DFT results

isolated slab with 6 metal-atom layers built from bulk ferroelectric Pca21 Hf0.5Zr0.5O2 in the (001) orientation, P ∥ c, alternating Hf/Zr planes, 1×2 cell, 3 OH⁻ (+ face) and 3 H⁺ (− face) adsorbed per 53 Å²
functional: LDA on r2SCAN+rVV10 geometries
remark: not checked against measurements; includes the effect of the field from its faces' net charge; rough, as the bare film leaves this phase
reaction energy ΔE per +/− charge pair deposited on the surfaces of the adsorbate-free slab, with H2O as reactant (negative if downhill): -2.402 eV

isolated slab with 8 metal-atom layers built from bulk ferroelectric Pca21 HfO2 in the (011) orientation, polar axis along c, 1×2 cell, F⁻ adsorption on the positive face and F-for-O substitution on the negative face, 3 of each per 74 Å² cell
functional: one-shot HSE06 on r2SCAN+rVV10 orbitals and geometries
remark: not checked against measurements; includes the effect of the field from its faces' net charge; it may have no barrier to the lower form; rough, as the bare film leaves this phase; only metastable
ΔE_rxn per surface charge pair for bare slab + HF → modified slab + H2O: -1.883 eV

a free-standing (100) film of 8 cation layers cut from tetragonal (P42/nmc) ZrO2, indexed on a 3.6 × 3.6 × 5.2 Å cell, with 1 × (O replaced by 2 Cl) on each face per 37 Å² cell
functional: r2SCAN on r2SCAN+rVV10 geometries
remark: not checked against measurements; rough, as the bare film leaves this phase
total-energy change per oxygen atom of the bare film replaced by 2 Cl, with uptake of HCl and release of H2O (exothermic if negative): -1.845 eV

substrate-free film of 3 cation layers cut parallel to (0001) from a wurtzite-type GaN crystal (P63mc), 2×2 lateral supercell (A = 35 Å²), F⁻ anions added on the positive polar face and H⁺ cations on the negative one, 3 per face
functional: one-shot HSE06 on r2SCAN+rVV10 orbitals and geometries
remark: not checked against measurements; rough, as the bare film leaves this phase
reaction energy ΔE per +/− charge pair deposited on the surfaces of the adsorbate-free slab, with HF as reactant (negative if downhill): -2.310 eV